Simulation summary

When a thin (110)-oriented layer of NiSc (roughly 9 Å in thickness, outermost Ni sites occupied by Pt) is calculated with BEEF-vdW, the work function is 3.8 eV.
We ran HSE06 on the (100) surface of SrLa4Pt4 (space group I4/m) (9.5 Å film) and found that its work function is 2.9 eV.
When a thin (110)-oriented layer of In4Ti5 (roughly 7 Å in thickness, outermost In sites occupied by Sn) is calculated with HSE06, the work function is 4.4 eV.
We ran LDA on the (10-11) surface of Ag4Cu (space group R-3m) (9.8 Å film) and found that its work function is 4.5 eV.
We ran HISS on the GaIrLaY (010) surface (space group Amm2) (film 6.2 angstroms in thickness) and found that its work function is 3.1 eV.
When the NiRh4Zn (010) surface (space group C2/m) (film 15.7 angstroms in thickness) is calculated with r²SCAN, the work function is 4.3 eV.
We ran r²SCAN on the Co3Ni2Rh (11-20) surface (space group P3m1) (film 6.3 angstroms in thickness) and found that its work function is 4.4 eV.
We ran HSE06 on the CaNNiP (100) surface (space group P4/nmm) (film 7.2 angstroms in thickness) and found that its work function is 3.1 eV.
We ran HSE06 on the Au8Ga2Sb (110) surface (space group C2/m) (film 11.2 angstroms in thickness) (remark: doubtful: the cells may differ in a second way, such as a distortion that only some of them made, so their differences needn't come from the stated change) and found that its work function is 4.8 eV.
We ran mTASK on the Pd4Si2Sr (001) surface (space group P42/mnm) (film 9.4 angstroms in thickness) and found that its work function is 3.1 eV.
When the Sc6Te2Zn (10-10) surface (space group P-62m) (film 6.7 angstroms in thickness) is calculated with LDA, the work function is 3.4 eV.
We ran PBEsol on the CaPt2ScTi (100) surface (space group I-4m2) (film 10.9 angstroms in thickness) and found that its work function is 3.5 eV.
We ran v2-sregTM on the B2CIr2La (100) surface (space group I4/mmm) (film 9.6 angstroms in thickness) and found that its work function is 4.1 eV.
When the Ge3Mn2PdSc3 (010) surface (space group Amm2) (film 16.9 angstroms in thickness) is calculated with HSE03 (remark: not the ground state; doubtful), the work function is 3.5 eV.
We ran HISS on the AgBa6Mg5 (100) surface (space group Cmmm) (film 9.0 angstroms in thickness) and found that its work function is 2.5 eV.
We ran SOGGA on the AlV3 (110) surface (space group P4/mmm) (film 4.3 angstroms in thickness) and found that its work function is 4.7 eV.
We ran r²SCAN+SOC on the (101) surface of V5Mo4Rh (space group P4/mmm) (8.9 Å film) and found that its work function is 3.6 eV.
When the AgSbSn (110) surface (space group F-43m) (film 9.5 angstroms in thickness) is calculated with HSE06, the work function is 4.5 eV.
When the CrCu2Na2Te4 (010) surface (space group C2/m) (film 5.9 angstroms in thickness) is calculated with LDA, the work function is 4.3 eV.
When the Ag3Pt (11-20) surface (space group R-3m) (film 7.0 angstroms in thickness) is calculated with PBEsol, the work function is 4.5 eV.
We ran HSE03 on the C2CrSc2 (001) surface (space group C2/m) (film 5.5 angstroms in thickness) and found that its work function is 3.0 eV.
When a (001) film of Sc2N (about 7 Å thick, with Ga for the outermost Sc) is calculated with r²SCAN, the work function is 3.0 eV.
When the Al2CuRu3 (10-10) surface (space group P-3m1) (film 7.3 angstroms in thickness) is calculated with r²SCAN, the work function is 4.7 eV.
When the MnNiSn (11-20) surface (space group P63/mmc) (film 4.3 angstroms in thickness) is calculated with r²SCAN+rVV10, the work function is 4.5 eV.
When the (100) surface of IrPd3 (space group I4/mmm) (7.8 Å film) is calculated with vdW-DF-cx, the work function is 5.3 eV.
When a (001) film of BaMgAg (about 9 Å thick (on the ordered crystal's own axes), with Ca for the outermost Ba) is calculated with HSE06, the work function is 2.8 eV.
When the PdPt2Zn3Zr3 (10-10) surface (space group P-62m) (film 6.2 angstroms in thickness) is calculated with PBEsol, the work function is 3.9 eV.
We ran r²SCAN on a thin (010)-oriented layer of CN (approximately 11 Å thick) and found that its work function is 4.2 eV.
When the Pt4W (110) surface (space group I4/m) (film 13.2 angstroms in thickness) is calculated with r²SCAN+D3(BJ)-ATM+SOC, the work function is 5.1 eV.
We ran PBEsol on the Hf3N4Sc2 (10-10) surface (space group P-3m1) (film 5.5 angstroms in thickness) and found that its work function is 3.7 eV.
We ran HSE06 on the MoW3 (100) surface (space group P4/nmm) (film 7.9 angstroms in thickness) (remark: doubtful: the cells may differ in a second way, such as a distortion that only some of them made, so their differences needn't come from the stated change) and found that its work function is 4.1 eV.
When the Au2La (110) surface (space group Imma) (film 3.9 angstroms in thickness) is calculated with PBEsol, the work function is 3.3 eV.